Computed values

Q: What does r²SCAN give for SrSnF₆ (R3̄m, #166) (remark: without LO-TO splitting)?
A: The highest Γ-point phonon frequency is 601 cm^-1.

Q: What does r²SCAN+D3(BJ) give for SnSTe (P3m1, #156) (remark: without LO-TO splitting)?
A: The highest Γ-point phonon frequency is 299 cm^-1.

Task: estimate the AM05 result for La6Cu3Ni (Amm2) (+1% uniaxial strain along [010], other dimensions held) (remark: doubtful).
Answer: density of electronic states g(E) within roughly 0.2 eV on either side of the Fermi level 1.104 states/eV per atom

Q: What does r²SCAN give for ordered Cd₀.₆Hg₀.₄S₀.₈Te₀.₂ (Imm2, #44) (at 4 GPa)?
A: The lattice constant a is 4.218 Å, the unit-cell parameter b is 4.226 Å, the lattice parameter c is 28.85 Å, the density ρ is 6.422 g/cm3, the average nearest-neighbor distance ⟨d_NN⟩ is 2.533 Å and the minimum first-shell distance around S is 2.503 Å.

Task: estimate the PET-OMAD-S+D3(BJ) (machine-learned potential) result for LiBa₄CuC₂O₁₀ (I4̄2m, #121) (-0.75% uniaxial strain along [100]) (remark: without LO-TO splitting).
Answer: highest Γ-point phonon frequency 1435 cm^-1

Task: estimate the HSE result for Sc5Y3N8 (R-3m).
Answer: theoretical minimum direct band gap 1.736 eV and reciprocal of the direction-averaged inverse hole effective mass 0.374 m₀

Q: What does DFT-LDA give for SrOsIrSe6 (P312)?
A: The theoretical bandgap energy is 0.00 eV.

Q: What does SevenNet-l3i5 (machine-learned potential) give for ordered InP₀.₅Sb₀.₅ (Cm, #8)?
A: The G_Hill is 20.65 GPa, the Young's modulus (Voigt–Reuss–Hill average) is 53.71 GPa, the maximum zone-centre vibrational frequency of the computational cell is 304.5 cm^-1, the Poisson's ratio (Hill) is 0.301, the empirically predicted hardness H_V is 3.117 GPa and the polycrystalline longitudinal sound velocity is 3.779 km/s.

Q: What does MS2 give for LiScRhAs (F4̄3m, #216)?
A: The ΔH_f is -0.83 eV/atom.

Task: estimate the evGW0@r²SCAN result for CuIn₂PSe₂ (I4̄m2, #119) (at 8 GPa).
Answer: theoretical bandgap energy 0.56 eV

Task: estimate the WC result for LiTaRuSn (F-43m).
Answer: effective mass of electrons 0.43 m₀

Q: What does WC give for BaVF₆ (R3̄m, #166)?
A: The atomic volume is 14.0 A^3/atom.

Q: What does r²SCAN give for Na2AcLuSe4 (P2/m)?
A: The theoretical bandgap energy is 2.48 eV.

Task: estimate the GGA-PBEsol result for Na2AuCl (Fm-3m).
Answer: bulk modulus B_0 26 GPa

Q: What does MACE-MPA-0 (machine-learned potential) give for Ti₅Pd (Cmmm, #65)?
A: The ΔH_f is -0.19 eV/atom.

Q: What does GGA-PBEsol give for GaAl₂As₃ (Cmc2₁, #36)?
A: The bulk modulus B_0 is 71 GPa.

Task: estimate the GGA-PBEsol result for Cu₂HgO₄ (I4₁/amd, #141) (remark: doubtful).
Answer: average high-frequency dielectric constant 10.36, lattice thermal conductivity (κ_xx + κ_yy + κ_zz)/3 at room temperature 5.785 W m-1 K-1, phonon thermal conductivity perpendicular to the c-axis at room temperature 8.538 W m-1 K-1, phonon thermal conductivity along the c-axis at room temperature 0.279 W m-1 K-1, κ_l,avg (300 K, no isotope scattering) 5.898 W m-1 K-1 and orientationally averaged refractive index in the long-wavelength limit 3.219

Task: estimate the HSE result for TaRh₂Ni (P4/mmm, #123).
Answer: density of electronic states g(E) within roughly 0.2 eV on either side of the Fermi level 0.680 states/eV per atom, mean Fermi speed 3.406 10⁵ m/s, G_Hill 127.2 GPa, Young's modulus (Voigt–Reuss–Hill average) 330.4 GPa, elastic tensor component C11 382.3 GPa and elastic tensor component C12 217.0 GPa

Task: estimate the TASK result for KCuH₂ (C2/m, #12) (+1% uniaxial strain along [001]).
Answer: theoretical minimum direct band gap 2.631 eV

Task: estimate the evGW@r²SCAN result for Zr₃Pd₄BiAs₃ (I222, #23).
Answer: theoretical bandgap energy 1.00 eV

Q: What does GGA-PBEsol give for Rh₂Cu₃ (R3̄m, #166) (+0.5% biaxial strain in the (0001) plane)?
A: The density of electronic states g(E) within roughly 0.2 eV on either side of the Fermi level is 0.865 states/eV per atom, the elastic strain energy is 0.883 meV per atom and the avg. in-plane stress (+ = tension) is 2.026 GPa.

Task: estimate the GFN1-xTB (tight binding) result for ordered Sn₀.₂₅Ge₁.₇₅C (P3m1, #156) (+1% uniaxial strain along [11-20]) (remark: doubtful: the cells may differ in a second way, such as a distortion that only some of them made, so their differences needn't come from the stated change).
Answer: atomic volume 16.5 A^3/atom

Task: estimate the GGA-PBEsol result for W₂IrNi (Pmmm, #47).
Answer: electrical resistivity at 300 K 15.1 uOhm cm

Q: What does HISS give for ordered Zn₀.₅Cd₀.₅SnP₁.₅As₀.₅ (P1, #1)?
A: The theoretical bandgap energy is 1.48 eV.